First-principles data

Within PBEsol, the band of the wag of CH2 bonded to C and N (mixed with the umbrella of CH3 bonded to C; 2 modes per cell) at the reacting site before the step O-H* + (O)2Hf(NEtMe)2* → (O)3Hf(NEtMe)* + HNEtMe (earlier: Hf(NEtMe)4 binds at O-H and loses NEtMe as HNEtMe, then the grafted group loses NEtMe as HNEtMe to another O-H) on amorphous SiO2 with a surface OH density of 4.1 nm⁻² (slab model with a cell area of 1.5 nm²) (remark: such values missed their lab check in r2SCAN+rVV10; one small patch, and a learned potential made the glass) is found to have a harmonic vibrational frequency (intensity-weighted average) of 1326 1/cm.